Computed values

Formula; System; Theory; Remark; ⟨σ_ion v⟩ for Maxwellian electrons at kT_e = 2 eV [m³/s]
gaseous ZrCl3(OEt); name: trichloro(ethoxo)zirconium; binary-encounter-Bethe (BEB) theory on Hartree-Fock orbitals with an ωB97M-V threshold; not checked against measurements; 2.5e-16